Simulation summary

## monoclinic Gd$_{15}$Cu$_{16}$SbO$_{48}$ (space group No. 8), (010) slab
r²SCAN results
surface energy per unit area: 1.53 J/m2

## MnCoB (space group Fmmm), (100) surface
r²SCAN results
surface energy per unit area: 2.55 J/m2

## OsPdSb6 (space group C2/m), (10-1) surface
r2SCAN+rVV10 results
surface energy per unit area: 1.09 J/m2

## MoZn7 (space group Fm-3m), (311) surface
GGA-PBEsol results
surface energy per unit area: 1.48 J/m2